an O vacancy with added F near the interface of SiO2 on 4H-SiC(11-20), 0.6 Å into the amorphous SiO2 from interface 1 by hybrid DFT (HSE06) (remark: one site in one model) -> integrated spin density in charge state 0 1 Bohr magnetons, shortest interatomic distance from the F atom to a bonded neighbour, Si, charge state 0 1.598 Å, partial charge of the fluorine atom from intrinsic atomic orbitals, charge state 0 -0.51 e, highest Hirshfeld atomic spin density, on Si, q = 0 0.48 Bohr magnetons
an O vacancy with added N near the interface of SiO2 on the polar faces of GaN, 0.7 Å into the amorphous SiO2 from interface 1, the Ga face, (0001), of GaN against SiO2 by hybrid DFT (HSE06) (remark: one site in one model) -> integrated spin density in charge state -1 0.00 Bohr magnetons, shortest interatomic distance from the N atom to a bonded neighbour, Si, charge state -1 1.705 Å, partial charge of the nitrogen atom from intrinsic atomic orbitals, charge state -1 -0.98 e
a regular Si-Si bond with added N near the interface of SiO2 on Si0.75Ge0.25(001) strained to Si, 1.6 Å into the Si0.75Ge0.25 from interface 1 by hybrid DFT (HSE06) (remark: one site in one model; its rebonding leaves an atom further out short of a bond) -> integrated spin density in charge state -1 0.00 Bohr magnetons, shortest interatomic distance from the N atom to a bonded neighbour, Si, charge state -1 1.729 Å, partial charge of the nitrogen atom from intrinsic atomic orbitals, charge state -1 -1.10 e
near-interface Si dangling bond (three O neighbours) with an extra F, SiO₂ on Si(001) model 2, 2.6 Å deep in a-SiO₂, measured from interface 1 by hybrid DFT (HSE06) (remark: one site in one model) -> integrated spin density in charge state 0 0.00 Bohr magnetons, shortest interatomic distance from the F atom to a bonded neighbour, Si, charge state 0 1.573 Å, partial charge of the fluorine atom from intrinsic atomic orbitals, charge state 0 -0.54 e
near-interface N dangling bond back-bonded to three Ga atoms in Si₃N₄/GaN(11̄00), within GaN, 1.1 Å from interface no. 2 by hybrid DFT (HSE06) (remark: one site in one model) -> integrated spin density in charge state -1 0.00 Bohr magnetons, shortest interatomic distance from the N atom to a bonded neighbour, Ga, charge state -1 1.828 Å, partial charge of the nitrogen atom from intrinsic atomic orbitals, charge state -1 -0.94 e
germanium on the hafnium site near the interface of a-HfO₂ on a-SiO₂, d = 0.1 Å from interface 2 into a-HfO₂, local coordination 7 × O by hybrid DFT (HSE06) (remark: one site in one model) -> integrated spin density in charge state +2 0.00 Bohr magnetons, shortest interatomic distance from the Ge atom to a bonded neighbour, O, charge state +2 1.720 Å, partial charge of the germanium atom from intrinsic atomic orbitals, charge state +2 1.65 e